GeSi$_{3}$ (P$\bar{4}$m2, #115), In replacing Ge, an ordered alloy
functional: DFT-r2SCAN
distance from the In atom to its nearest neighbour, Si (charge 0): 2.50 Å
displacement of the In atom from the lattice site (charge 0): 0.03 Å
distance from the In atom to its nearest neighbour, Si (charge -1): 2.50 Å
displacement of the In atom from the lattice site (charge -1): 0.00 Å